- Al1 As6 Ga5 (space group C222), biaxial ε∥ = -1%, (001) plane: GFN1-xTB (tight binding) E_strain 1.178 meV per atom, avg. in-plane stress (+ = tension) -0.841 GPa
- Ga3 S2 Te1, two-dimensional crystal, +1.5% in-plane uniaxial strain perpendicular to the shortest lattice vector: GGA-PBE E_strain 1.344 meV per atom, uniaxial stress (tension positive) 0.977 N/m
- Ge2 O6 Sn1 (space group C2), biaxial ε∥ = -2%, (010) plane: MACE-MPA-0 (machine-learned potential) E_strain 2.908 meV per atom, avg. in-plane stress (+ = tension) -1.557 GPa
- Ge1 Mg2 O6 Sn1 (space group Cm), biaxial ε∥ = -0.5%, (100) plane: GGA-PBEsol E_strain 0.444 meV per atom, avg. in-plane stress (+ = tension) -1.001 GPa
- MgZn5O6 (space group C222), -3% uniaxial strain along [001]: SevenNet-0 (machine-learned potential) E_strain 1.668 meV per atom, stress along the uniaxial loading direction (positive for tension) -1.352 GPa
- Co1 Ni4 Si10 (space group Immm), biaxial ε∥ = -1.2%, (001) plane: GFN1-xTB (tight binding) E_strain 1.623 meV per atom, avg. in-plane stress (+ = tension) -1.429 GPa
- Zr2Nb3CN4 (space group Immm), -2% biaxial strain in the (001) plane: MACE-MPA-0 (machine-learned potential) E_strain 12.58 meV per atom, avg. in-plane stress (+ = tension) -8.846 GPa
- InGaS3 (space group C2/m), +1% biaxial strain in the (001) plane: PET-OMAD-S (machine-learned potential) E_strain 1.685 meV per atom, avg. in-plane stress (+ = tension) 1.228 GPa